First-principles data

| compound | space group | theory | electrons per atom (filled shells, Ba 5p) | band centre from the Fermi level (filled shells, Ba 5p) [eV] | electrons per atom (filled shells, Au 5d) | band centre from the Fermi level (filled shells, Au 5d) [eV] |
|---|---|---|---|---|---|---|
| ordered Ba$_{0.5}$Ca$_{0.5}$Au$_2$ | No. 191 | r2SCAN meta-GGA | 6.0 | -14.02 | 9.8 | -4.44 |